Formula; Functional; Remark; log10 of the forward rate coefficient in s⁻¹ per surface site at 200 °C, for unit coverages of the reactants; log10 of the forward rate coefficient in s⁻¹ per surface site at 300 °C, for unit coverages of the reactants; log10 of the forward rate coefficient in s⁻¹ per surface site at 400 °C, for unit coverages of the reactants
surface reaction N(CH3)2* + NH3* ⟶ HN(CH3)2* + NH2* on the Hf/N-terminated HfN(100) slab; harmonic transition-state theory on r2SCAN+rVV10//rev-vdW-DF2; "the same calculation in rev-vdW-DF2 missed its lab check on barriers; the program warned about an electronic state; a lower minimum lies just before the saddle"; 10.3; 10.4; 10.5